| compound | symmetry | system | method | density of states within about 0.2 eV of the Fermi energy [states/eV per atom] |
|---|---|---|---|---|
| Y3Ru2Ge4 | C2/m | (010) surface, 8.6 Å film | DFT (PBEsol) | 0.692 |